Computed values

When YPt6Sb [P4/mmm] is calculated with MACE-MPA-0 (machine-learned potential), the lowest optical phonon at the zone centre (negative if imaginary) is 62.65 cm⁻¹. When Cs3AuBr2 [I4/mmm] is calculated with r2SCAN meta-GGA, the lowest optical phonon at the zone centre (negative if imaginary) is 16.58 cm⁻¹, the mean electronic relative permittivity is 2.810, the long-wavelength refractive index (mean over directions) is 1.676 and the birefringence (extraordinary less ordinary index) is -0.025. We ran DFT (PBEsol) on Zn2CdBe2Te5 [I-4m2, No. 119] and found that its lowest optical phonon at the zone centre (negative if imaginary) is 32.96 cm⁻¹, its mean electronic relative permittivity is 8.451 and its long-wavelength refractive index (mean over directions) is 2.907. When scheelite strontium tungsten oxide [I41/a, No. 88] is calculated with r2SCAN+D3(BJ), the lowest optical phonon at the zone centre (negative if imaginary) is 74.59 cm⁻¹, the mean electronic relative permittivity is 3.375, the long-wavelength refractive index (mean over directions) is 1.837 and the birefringence (extraordinary less ordinary index) is 0.010. Experimentally, SrWO4 (I41/a) has a refractive index of 1.8807 (scheelite, single crystal, at 632.8 nm, along c, minimum deviation prism). We ran r2SCAN meta-GGA on Pt2Sn2S7Te [Cm, No. 8] (strained +1.8% in shear between [001] and [010]) and found that its lowest optical phonon at the zone centre (negative if imaginary) is 71.22 cm⁻¹. When Sn2InAu [P4mm, No. 99] is calculated with PET-OMAD-S (machine-learned potential), the lowest optical phonon at the zone centre (negative if imaginary) is 29.68 cm⁻¹. When GaInSeTe [P3m1, No. 156] (-1% equibiaxial strain in (0001)) is calculated with rVV10, the lowest optical phonon at the zone centre (negative if imaginary) is 15.80 cm⁻¹. We ran DFT (PBEsol) on SnGe4C [I-4m2, No. 119] (at 2 GPa) and found that its lowest optical phonon at the zone centre (negative if imaginary) is 42.07 cm⁻¹. When scheelite zirconium orthogermanate (+4.5% equibiaxial strain in (001)) is calculated with DFT (PBEsol), the lowest optical phonon at the zone centre (negative if imaginary) is 160.9 cm⁻¹, the mean electronic relative permittivity is 5.167, the long-wavelength refractive index (mean over directions) is 2.273 and the birefringence (extraordinary less ordinary index) is -0.076. We ran r2SCAN+D3(BJ)-ATM on K3HF2 [Immm] and found that its lowest optical phonon at the zone centre (negative if imaginary) is 107.3 cm⁻¹, its mean electronic relative permittivity is 2.150 and its long-wavelength refractive index (mean over directions) is 1.466. We ran r2SCAN meta-GGA on Co2IrNb [P4/mmm, No. 123] (+0.8% equibiaxial strain in (110)) and found that its lowest optical phonon at the zone centre (negative if imaginary) is 146.5 cm⁻¹, its electron-phonon coupling constant λ is 0.216 and its electrons' mean free path at 300 K is 12.45 nm. When HgCd2SeTe2 [Cm, No. 8] (strained +3.38% in shear between [001] and [010]) is calculated with HSE06 hybrid DFT, the lowest optical phonon at the zone centre (negative if imaginary) is 29.92 cm⁻¹. When Ga3AlAsSb3 [Pmm2] (-2.4% biaxial strain in the (100) plane) is calculated with r2SCAN meta-GGA, the lowest optical phonon at the zone centre (negative if imaginary) is 54.99 cm⁻¹. We ran DFT (PBEsol) on AlOsMoLi [F-43m, No. 216] (+1.2% equibiaxial strain in (001)) and found that its lowest optical phonon at the zone centre (negative if imaginary) is 182.7 cm⁻¹. We ran PET-OMAD-S (machine-learned potential) on Sr3As2 (tristrontium diarsenide) [P-3m1, No. 164] and found that its lowest optical phonon at the zone centre (negative if imaginary) is 88.41 cm⁻¹. When Sc2SbBi [P63/mmc] (at 1.5 GPa) is calculated with DFT (PBEsol), the lowest optical phonon at the zone centre (negative if imaginary) is 59.97 cm⁻¹. When HfLa2MgO6 [C2/m, No. 12] is calculated with DFT (PBEsol), the lowest optical phonon at the zone centre (negative if imaginary) is 70.57 cm⁻¹, the mean electronic relative permittivity is 4.775 and the long-wavelength refractive index (mean over directions) is 2.185. When C40 niobium digermanide is calculated with DFT (PBEsol), the lowest optical phonon at the zone centre (negative if imaginary) is 97.54 cm⁻¹. When GaBa3O [Pm-3m, No. 221] is calculated with DFT (PBEsol), the lowest optical phonon at the zone centre (negative if imaginary) is 13.98 cm⁻¹. When SnInSb2 [R-3m, No. 166] is calculated with DFT (PBEsol), the lowest optical phonon at the zone centre (negative if imaginary) is 84.47 cm⁻¹. We ran PET-OMat-S (machine-learned potential) on Ga5In3N8 [P3m1, No. 156] and found that its lowest optical phonon at the zone centre (negative if imaginary) is 44.05 cm⁻¹, its mean lattice thermal conductivity at 300 K is 50.89 W/(m K), its lattice thermal conductivity across the c axis at 300 K is 62.14 W/(m K), its lattice thermal conductivity along the c axis at 300 K is 28.40 W/(m K) and its mean lattice thermal conductivity at 300 K with a single isotope of each element is 54.71 W/(m K). We ran r2SCAN meta-GGA on AlScN2 [Amm2, No. 38] and found that its lowest optical phonon at the zone centre (negative if imaginary) is 139.5 cm⁻¹. We ran r2SCAN+D3(BJ) on Li2TiCl6 [R-3] (on the lattice of Li2HfCl6) and found that its lowest optical phonon at the zone centre (negative if imaginary) is 89.98 cm⁻¹. We ran SevenNet-0 (machine-learned potential) on Cu2YLaO4 [P-3m1, No. 164] and found that its lowest optical phonon at the zone centre (negative if imaginary) is 34.70 cm⁻¹. When PdTe2 [Pnnm] is calculated with HSE06 hybrid DFT (remark: doubtful: it relaxed to a cell whose proportions differ from the given one's by over 8%), the lowest optical phonon at the zone centre (negative if imaginary) is 33.22 cm⁻¹. We ran DFT (PBEsol) on Mg2SSe [R-3m, No. 166] (at 5 GPa) and found that its lowest optical phonon at the zone centre (negative if imaginary) is 157.3 cm⁻¹, its mean lattice thermal conductivity at 300 K is 9.673 W/(m K), its lattice thermal conductivity across the c axis at 300 K is 9.428 W/(m K), its lattice thermal conductivity along the c axis at 300 K is 10.16 W/(m K) and its mean lattice thermal conductivity at 300 K with a single isotope of each element is 10.12 W/(m K). We ran r2SCAN meta-GGA on CdRb2I3Cl [Immm, No. 71] and found that its lowest optical phonon at the zone centre (negative if imaginary) is 12.28 cm⁻¹, its mean electronic relative permittivity is 3.309 and its long-wavelength refractive index (mean over directions) is 1.819. We ran r2SCAN+D3(BJ) on InBa2O3Cl [P4/nmm, No. 129] and found that its lowest optical phonon at the zone centre (negative if imaginary) is 40.57 cm⁻¹, its mean electronic relative permittivity is 3.834, its long-wavelength refractive index (mean over directions) is 1.958 and its birefringence (extraordinary less ordinary index) is -0.015. We ran PET-OMat-S (machine-learned potential) on SrAg4Sb2 [R-3m] (+1% uniaxial strain along [11-20]) and found that its lowest optical phonon at the zone centre (negative if imaginary) is 40.40 cm⁻¹. When CdLiKSe2 [P3m1, No. 156] is calculated with DFT (PBEsol), the lowest optical phonon at the zone centre (negative if imaginary) is 60.27 cm⁻¹. When Cu2AgBr4 [I-4, No. 82] (in the unit cell of AgCu2I4) is calculated with GFN1-xTB (tight binding), the lowest optical phonon at the zone centre (negative if imaginary) is 43.76 cm⁻¹. We ran SevenNet-0 (machine-learned potential) on Ca2Mg3La [P4/mmm] and found that its lowest optical phonon at the zone centre (negative if imaginary) is 62.02 cm⁻¹.